Calculated properties

Calculations on an O atom (bonded to 2 Ga and 1 Zn; 3.16 Å from the defect) at interstitial H (charge -1; as H on metal; nearest metals Zn at 1.7 Å, In at 1.9 Å, Zn at 3.0 Å, Ga at 3.3 Å and Ga at 3.5 Å) in amorphous InGaZnO4 of low density (5.53 g/cm³) with LAK on r²SCAN geometries (remark: such values missed their lab check; a learned potential made the glass; usually not the lowest form at this charge) yield a ¹⁷O NMR quadrupolar coupling parameter C_Q of 4.35 MHz.